Task: estimate the PET-OMat-S (machine-learned potential) result for SnMnCu2 [Cmcm, No. 63] (under biaxial strain of -1.5% in the (100) plane).
Answer: strain energy 3.120 meV per atom and average in-plane normal stress (+ tensile, − compressive) -2.258 GPa

Q: What does DFT (r2SCAN) give for ordered Hg0.25Zn0.75S [P-4m2, No. 115] (under biaxial strain of +2.4% in the (001) plane)?
A: The strain energy is 5.577 meV per atom and the average in-plane normal stress (+ tensile, − compressive) is 1.732 GPa.

Q: What does PBE+D3 give for a two-dimensional crystal of PbMgO2 (-3% in-plane biaxial strain)?
A: The strain energy is 20.48 meV per atom and the avg. in-plane σ_2D (tension > 0) is -2.945 N/m.

Task: estimate the DFT-PBE result for ordered AlP0.5As0.5 [R3m, No. 160] (under biaxial strain of +2% in the (0001) plane).
Answer: strain energy 8.882 meV per atom and average in-plane normal stress (+ tensile, − compressive) 3.127 GPa

Task: estimate the DFT-PBEsol result for Y2TaNbO8 [C2] (-2.4% biaxial strain in the (010) plane) (remark: doubtful).
Answer: strain energy 16.87 meV per atom

Q: What does PET-OMAD-S (machine-learned potential) give for Si2C3 [I-4m2, No. 119] (under +5.4% shear between [110] and [001])?
A: The strain energy is 19.47 meV per atom and the shear component of the stress tensor is 12.21 GPa.

Task: estimate the PET-MAD-S 1.6 (machine-learned potential) result for InNa5Se2S2 [P21, No. 4] (+1% uniaxial strain parallel to [001]).
Answer: strain energy 0.156 meV per atom and stress along the uniaxial loading direction (positive for tension) 0.206 GPa

Task: estimate the MACE-MPA-0 (machine-learned potential) result for Ga8P3NAs4 [R3m] (+1.5% biaxial strain in the (0001) plane).
Answer: strain energy 4.400 meV per atom and average in-plane normal stress (+ tensile, − compressive) 2.208 GPa

Q: What does MACE-MPA-0 (machine-learned potential) give for AlScYN3 [C2/m, No. 12] (-1.2% uniaxial strain parallel to [001])?
A: The strain energy is 1.090 meV per atom and the stress along the uniaxial loading direction (positive for tension) is -2.570 GPa.

Q: What does MACE-MPA-0+D3(BJ) (machine-learned potential) give for GaInCu2O4 [P-3m1, No. 164] (under biaxial strain of +1.2% in the (0001) plane)?
A: The strain energy is 2.416 meV per atom and the average in-plane normal stress (+ tensile, − compressive) is 2.530 GPa.

Q: What does DFT-PBEsol give for wurtzite CdS [P63mc] (+2% uniaxial strain along [11-20])?
A: The strain energy is 1.371 meV per atom and the stress along the uniaxial loading direction (positive for tension) is 0.971 GPa.

Q: What does DFT-PBE give for GaIn3As2Sb2 [P-4m2, No. 115] ((001) in-plane biaxial strain of +1.5%, no out-of-plane cell relaxation)?
A: The strain energy is 4.101 meV per atom and the average in-plane normal stress (+ tensile, − compressive) is 1.383 GPa.

Task: estimate the PET-MAD-S 1.6 (machine-learned potential) result for CrNbTa2N4 [P3m1, No. 156] (under biaxial strain of +1.2% in the (0001) plane).
Answer: strain energy 3.315 meV per atom and average in-plane normal stress (+ tensile, − compressive) 3.399 GPa

Q: What does EAM (force field) give for FeCoNi [Amm2] (-1.5% biaxial strain in the (001) plane)?
A: The strain energy is 3.703 meV per atom and the average in-plane normal stress (+ tensile, − compressive) is -3.678 GPa.

Task: estimate the DFT-PBEsol result for V2TiNbSi4 [Pmmm, No. 47] (under biaxial strain of -2% in the (010) plane) (remark: doubtful).
Answer: strain energy 12.30 meV per atom

Q: What does CHGNet 0.3.0 (machine-learned potential) give for Cu3In2AlO6 [C2/m] (+2% uniaxial strain along [100])?
A: The strain energy is 2.859 meV per atom and the stress along the uniaxial loading direction (positive for tension) is 3.798 GPa.